DFT results

lead tin telluride PbSnTe2 in R-3m, (0001) surface plane, top layer a half layer of Sn, then Te
functional: r2SCAN+rVV10
outer atoms move out from slab middle (Sn): -0.37 Å

BaBi3 in Pm-3m, (110) surface, ending in half a plane of Bi over BaBi
functional: r2SCAN+rVV10
outer atoms move out from slab middle (Bi): -0.50 Å

Ti4SiN2 in Cmcm, (130) surface plane, top layer Si, then Ti
functional: r²SCAN
outer atoms move out from slab middle (Si): 0.20 Å

LaZnIn5 intermetallic in P4/mmm, (112) surface plane, top layer 2 In, then LaZnIn
functional: r²SCAN
outer atoms move out from slab middle (In): 0.04 Å